First-principles data

PET-OMat-S (machine-learned potential) run on Cd2HgSTe2 (I-4m2, #119) finished: compression modulus = 38 GPa
PET-OMat-S (machine-learned potential) run on RuCo4Si5 (Cmmm, #65) finished: compression modulus = 205 GPa
GGA-PBEsol run on Zn2SSe (I-42d) finished: compression modulus = 72 GPa
MEAM (force field) run on MnFe3Co2 (Cmmm, #65) finished: compression modulus = 192 GPa
PET-OMat-S (machine-learned potential) run on RbZnP (P6_3/mmc, #194) finished: compression modulus = 35 GPa
MACE-MPA-0 (machine-learned potential) run on MgSc2Pd3 (P4/mmm, #123) finished: compression modulus = 93 GPa
PET-OMAD-S (machine-learned potential) run on BaAs2P (C2/m, #12) finished: compression modulus = 40 GPa
MACE-MPA-0 (machine-learned potential) run on Sr2LaSc3Sn2O12 (R3, #146) finished: compression modulus = 127 GPa
PET-OMat-S (machine-learned potential) run on Hf2CoN2 (I4/mmm, #139) finished: compression modulus = 238 GPa
r2SCAN+D3(BJ) run on SiGeBi2Te6 (P31m, #157) finished: compression modulus = 23 GPa
PET-OMAD-S (machine-learned potential) run on ordered HfTe0.5Se3.5 (Pm, #6) finished: compression modulus = 42 GPa
GGA-PBEsol run on Mg2Pd3As2 (C2/m, #12) finished: compression modulus = 102 GPa